Computed values

surface reaction CH3CH(CH3)OH_ads → CH3CH(CH2)OH_ads + H_ads on Ir(111) with 2.9 × 10¹⁴ cm⁻² of preadsorbed CH2CHCH2, surface cell area 1.03 nm²; harmonic transition-state theory on RPBE//rev-vdW-DF2 (remark: the layer rearranges into a higher form than its reference, and a lower one may exist; may be too fast, as any rise to the separated fragments isn't counted; the reactant is unbound in this method, so this means little); log10 of the forward rate constant in s⁻¹ (200 °C): 1.3; log10 of the forward rate constant in s⁻¹ (300 °C): 3.2; log10 of the forward rate constant in s⁻¹ (400 °C): 4.5
splitting of surface-bound H2O2 into surface-bound OOH and H on the rhodium (111) surface already carrying 1.9 cyclopentadienyl ligands per square nanometer, surface cell area 1.57 nm²; harmonic transition-state theory on optB88-vdW//rev-vdW-DF2 (remark: the same calculation in rev-vdW-DF2 missed its lab check on clean surfaces' barriers; may be too fast, as any rise to the separated fragments isn't counted; a reactant or product has no intact minimum; further bonds break past the saddle); log10 of the forward rate constant in s⁻¹ (200 °C): 8.7; log10 of the forward rate constant in s⁻¹ (300 °C): 9.5; log10 of the forward rate constant in s⁻¹ (400 °C): 10.0